First-principles data

Within PBEsol, the point defect V_Mg^0 in Mg2HfIn in P4/mmm, no. 123 (32-atom supercell, referenced to the pure elements) is found to have an E_f of 1.58 eV.
The (10-10) surface of HfPtAl in P-62m (18.4 Å film) was studied in HSE06, where its theoretical energy gap equals 0.00 eV.